DFT results

At the r2SCAN level, Ga3B2As5 (space group Imm2) shows a unit-cell parameter a of 3.729 Å, a lattice constant b of 18.65 Å, a length of lattice vector c of 5.394 Å, a density of 5.359 g/cm^3 and a mean nearest-neighbor separation of 2.206 Å.
According to vdW-DF2, VAu5 (space group P2/m) ((001) biaxial strain, ε∥ = +1.5%, ε⊥ = 0) has a calculated Eg of 0.00 eV.
At the PBEsol level, Hf3ZrSn2C2 (space group P3m1) shows an electrical resistivity at 300 K of 16.9 μΩ·cm.
According to EAM (force field), WPt5 (space group P-62m) (P = 4.5 GPa) has a mean atomic volume of 15.4 Å3/atom.